Calculated properties

## rhombohedral HfTaNb$_2$C$_4$ (#160), (11$\bar{2}$0) face, 6.3-Å-thick slab
PBEsol results
DOS within ~0.2 eV of E$_F$: 0.406 states/eV per atom

## monoclinic ZrVTe$_4$ (#10)
HSE06+D3(BJ) results
remark: doubtful
DOS within ~0.2 eV of E$_F$: 0.291 states/eV per atom

## orthorhombic WRhPt (#44), (1 0 0) face, 6.8-Å-thick slab
LDA results
DOS within ~0.2 eV of E$_F$: 1.017 states/eV per atom

## tetragonal NiZnAs (#129)
HSE06 results
DOS within ~0.2 eV of E$_F$: 0.300 states/eV per atom